First-principles data

Hg1 Mg3 Se3 Te1 in P3m1, (11-20)-plane biaxial strain: +2.4% by B3LYP+SOC => volume 30.4 Å³ per atom